Computed values

evGW@r2SCAN gives K1 O1 Tl1 (C2/m) (+0.8% [100] uniaxial strain) a theoretical smallest direct gap of 3.091 eV.
As measured, unstrained Ge1 Mg2 Se4 (orthorhombic, Pnma) has a band gap of 2.02 eV (single crystal). LC-ωPBE gives Ge1 Mg2 Se4 (Fd-3m) (+1.5% biaxial strain in (001), no Poisson relaxation) a theoretical smallest direct gap of 4.980 eV, an energy relative to the unstrained cell of 4.933 meV/atom and a mean in-plane stress, positive in tension of 2.488 GPa.